DFT results

| Compound | System | Theory | Remark | Dissociation energy at 0 K [eV] |
|---|---|---|---|---|
| gas-phase dissociation WO2(OMe)2⁺ → WO(OMe)2⁺ + O | - | ωB97M-V//ωB97X-D3(BJ) | not checked against measurements | 4.04 |
| the gas-phase dissociation Be(OH)2⁺ → Be(OH)⁺ + OH | - | ωB97M-V//ωB97X-D3(BJ) | not checked against measurements | 2.56 |
| gas-phase dissociation SnH(OMe)⁺ → Sn(OMe)⁺ + H | - | ωB97M-V//ωB97X-D3(BJ) | not checked against measurements | 0.50 |
| bond cleavage in isolated Re(OH)$_2$⁻ giving Re(OH) + OH⁻ | - | ωB97M-V//ωB97X-D3(BJ) | not checked against measurements; includes a large, rough spin-orbit shift | 3.74 |
| gas-phase dissociation InMe2F⁻ → InMe2⁻ + F | - | ωB97M-V//ωB97X-D3(BJ) | not checked against measurements | 4.62 |
| gas-phase dissociation AlMe(OH2)⁺ → Al(OH2)⁺ + CH3 | - | ωB97M-V//ωB97X-D3(BJ) | not checked against measurements | 1.33 |
| the gas-phase dissociation HfMeF⁺ → HfMe + F⁺ | - | ωB97M-V//ωB97X-D3(BJ) | not checked against measurements | 17.23 |
| gas-phase dissociation Zn(OH)(acac)⁺ → Zn(OH) + acac⁺ (rearranged) | acac: acetylacetonato | ωB97M-V//ωB97X-D3(BJ) | not checked against measurements | 3.80 |
| the gas-phase dissociation SnF4(NHMe2)⁻ → SnF4⁻ + HNMe2 | - | ωB97M-V//ωB97X-D3(BJ) | not checked against measurements | 0.43 |
| removal of one neutral bromine atom from CBrI$_2$⁺ in vacuum to leave CI$_2$⁺ | - | ωB97M-V//ωB97X-D3(BJ) | not checked against measurements | 3.04 |
| the gas-phase dissociation TeMe(vinyl)⁻ (in loosely held pieces) → TeMe + C2H3⁻ | - | ωB97M-V//ωB97X-D3(BJ) | not checked against measurements; the ion is at best metastable | 1.69 |
| gas-phase dissociation AlH2(OSiMe3)⁻ → AlH2 + OSiMe3⁻ | - | ωB97M-V//ωB97X-D3(BJ) | not checked against measurements | 3.04 |
| gas-phase dissociation RhMe(CO)3⁻ → Rh(CO)3 + CH3⁻ | - | ωB97M-V//ωB97X-D3(BJ) | not checked against measurements | 3.21 |
| O⁻ formation from gas-phase ReOCl$_3$⁻ by neutral loss of ReCl$_3$ | - | ωB97M-V//ωB97X-D3(BJ) | not checked against measurements | 7.47 |
| gas-phase dissociation GeMe2Cl2⁻ → GeMeCl2⁻ + CH3 | - | ωB97M-V//ωB97X-D3(BJ) | not checked against measurements | 1.11 |
| the gas-phase dissociation BMe2(NEtMe)⁺ → BMe(NEtMe)⁺ + CH3 | - | ωB97M-V//ωB97X-D3(BJ) | not checked against measurements | 1.52 |
| F⁻ formation from gas-phase TiF(OH)⁻ by neutral loss of Ti(OH) | - | ωB97M-V//ωB97X-D3(BJ) | not checked against measurements; a ground state's spin is unsure | 4.00 |
| gas-phase dissociation Pt(acac)2⁻ → Pt(acac)⁻ + acac | acac: acetylacetonato | ωB97M-V//ωB97X-D3(BJ) | not checked against measurements | 3.68 |
| ZrF$_3$⁺ + OH dissociation channel of isolated ZrF$_3$(OH)⁺ | - | ωB97M-V//ωB97X-D3(BJ) | not checked against measurements | 1.63 |
| gas-phase dissociation SiMe(NH2)2⁻ → Si(NH2)2 + CH3⁻ | - | ωB97M-V//ωB97X-D3(BJ) | not checked against measurements | 2.30 |
| gas-phase release of a singly charged hydrogen cation from CdH$_2$⁺ to form CdH | - | ωB97M-V//ωB97X-D3(BJ) | not checked against measurements | 6.36 |
| the gas-phase dissociation Ti(NH2)(NMe2)2⁺ → Ti(NH2)(NMe2)⁺ + NMe2 | - | ωB97M-V//ωB97X-D3(BJ) | not checked against measurements | 3.58 |
| H⁻ formation from gas-phase CH$_2$⁻ by neutral loss of CH | - | ωB97M-V//ωB97X-D3(BJ) | not checked against measurements | 4.18 |
| the gas-phase dissociation SnOI⁺ (rearranged) → SnI + O⁺ | - | ωB97M-V//ωB97X-D3(BJ) | not checked against measurements | 9.53 |